DFT results

crystal  system  functional  remark  result
amorphous multicomponent oxide with In, Ga and Zn cations in a mole ratio of 2:2:1  28 Ga atoms, defect-free quenched configuration #3  HSE06 on r²SCAN geometries  such values missed their lab check; a learned potential made the glass  site-averaged absolute value of C_Q for ⁷¹Ga (all Ga sites) 17.7 MHz; magnitude of the ⁷¹Ga quadrupole coupling constant C_Q averaged over the 18 atoms with 4 O nearest neighbors 18.7 MHz; magnitude of the ⁷¹Ga quadrupole coupling constant C_Q averaged over the 10 atoms with 5 O nearest neighbors 16.1 MHz
amorphous InGaZnO₄ with a low mass density of 4.75 g cm⁻³  24 Ga atoms, defect-free quenched configuration #6  r²SCAN with semicore states  such values missed their lab check; a learned potential made the glass  site-averaged absolute value of C_Q for ⁷¹Ga (all Ga sites) 19.3 MHz; magnitude of the ⁷¹Ga quadrupole coupling constant C_Q averaged over the 22 atoms with 4 O nearest neighbors 19.7 MHz